{"compound": "GaNb₃O₉", "space_group": "Pmc2₁, no. 26", "system": "neutral O monovacancy", "method": "r²SCAN", "net magnetic moment of the vacancy supercell relative to the pristine supercell [Bohr magnetons]": 0.05}
{"compound": "BaBe₂N₂", "space_group": "I4/mcm, no. 140", "system": "neutral N monovacancy", "method": "r²SCAN", "net magnetic moment of the vacancy supercell relative to the pristine supercell [Bohr magnetons]": 0.00}